DFT results

r2SCAN+rVV10 predicts that the rubidium lithium neptunium selenide Rb3LiNp3Se8 in R-3m has a magnitude of the Li quadrupole coupling constant of 0.025 MHz and a highest nuclear quadrupole resonance frequency of lithium of 0.013 MHz.

r2SCAN+rVV10 gives the yttrium zinc telluride Y2ZnTe in Cmcm a formation energy per atom of -0.98 eV/atom.

r2SCAN predicts that HfTiMnRh intermetallic in P4mm has a magnitude of the Ti quadrupole coupling constant of 0.676 MHz, a highest nuclear quadrupole resonance frequency of titanium of 0.145 MHz, a principal component of the electric field gradient at the manganese site of 2.26 ×10²¹ V/m², an asymmetry parameter η of the Mn EFG tensor of 0.00, a magnitude of the Mn quadrupole coupling constant of 18.0 MHz and a highest nuclear quadrupole resonance frequency of manganese of 5.41 MHz.

r2SCAN+U predicts that the strontium silver cobalt oxide SrAg3Co4O12 in Im-3 has a reflectivity (450 nm) of 34 %, a reflectivity (550 nm) of 41 %, a reflectivity (633 nm) of 33 % and a reflectivity (650 nm) of 32 %.

r2SCAN+U predicts that the zirconium vanadium oxide ZrV3O9 in Cc has a stiffness coefficient c11 of 55.2 GPa, a stiffness coefficient c12 of 20.9 GPa, a stiffness coefficient c13 of 10.4 GPa, a stiffness coefficient c22 of 77.7 GPa, a stiffness coefficient c23 of 33.2 GPa and a stiffness coefficient c33 of 65.0 GPa.

r2SCAN+rVV10 predicts that In2SiTe in I-42d has a theoretical E_g^dir of 0.84 eV and a theoretical E_g^SOC of 0.71 eV.

r2SCAN predicts that the scandium platinum aluminum germanide Sc2Pt2Al3Ge in Cm has a formation energy per atom of -1.00 eV/atom.

r2SCAN gives Cu3Ag intermetallic in C2/m an interband imaginary permittivity ε″ at 3 eV of 6.1 and an interband imaginary permittivity ε″ at 5 eV of 5.0.

r2SCAN gives CaAu2In intermetallic in P6_3/mmc an elastic shear modulus of 30.2 GPa, a Young's modulus (Y) of 80.2 GPa, a Poisson's ratio (μ) of 0.33, a volumetric mass density of 10.3 g cm⁻³, a B of 76.4 GPa and an elastic anisotropy index Aᵁ of 0.09.

r2SCAN+rVV10 gives BaMgBiSb in I4/mmm (remark: metallic, and in good metals electrons carry most of the heat) a B/G of 1.36, a longitudinal wave speed c_L of 3.44 km/s, a shear wave velocity of 2.10 km/s, an average acoustic velocity of 2.32 km/s, a Debye temperature (Θ_D) of 215 K and a theoretical minimum κ_L of 0.41 W/mK.

r2SCAN+rVV10 predicts that Sn3GeS4 in Pm has an E_hull of 15 meV per atom, an E_coh of 3.80 eV/atom, a volumetric mass density of 4.89 g cm⁻³ and a SOC-corrected formation energy of -0.445 eV/atom.

r2SCAN+U predicts that the barium strontium iron oxide BaSrFe4O8 in P-31m has a stiffness coefficient c11 of 146 GPa, a stiffness coefficient c12 of 91.9 GPa, a stiffness coefficient c13 of 63.2 GPa, a stiffness coefficient c33 of 133 GPa, a stiffness coefficient c44 of 40.6 GPa and a stiffness coefficient c15 of -1.5 GPa.